DFT results

Task: estimate the rev-vdW-DF2 result for InS [P63/mmc].
Answer: electron band mass 0.13 m₀
Experimentally, InS (orthorhombic, Pnnm) has an electron mass of 0.4 m_e.